Computed values

With r2SCAN+rVV10, we obtain for half-Heusler YPtBi a ΔH$_{f}$ of -1.2 eV atom⁻¹.
With r2SCAN, we obtain for Cd$_{3}$RhO$_{6}$ in Ia$\bar{3}$ a magnetic moment per atom of 0.0 μB per atom.
Calculations on IrV$_{2}$O$_{7}$ in P2$_{1}$/m with r2SCAN+rVV10 yield a ΔH$_{f}$ of -1.9 eV atom⁻¹.
Calculations on SnMo$_{2}$O$_{7}$ in P2$_{1}$/c with r2SCAN+rVV10 yield a ΔH$_{f}$ of -2.0 eV atom⁻¹.
Calculations on GdIBr in R3m with r2SCAN+rVV10 yield a ΔH$_{f}$ of -1.7 eV atom⁻¹.
With r2SCAN, we obtain for Zn$_{4}$BeO$_{5}$ in I$\bar{4}$ a ΔH$_{f}$ of -1.9 eV atom⁻¹.
With r2SCAN, we obtain for Li$_{3}$MnN$_{2}$ in Ibam a ΔH$_{f}$ of -0.6 eV atom⁻¹.
With r2SCAN, we obtain for Ti$_{7}$Ge in P$\bar{6}$m2 a ΔH$_{f}$ of -0.2 eV atom⁻¹.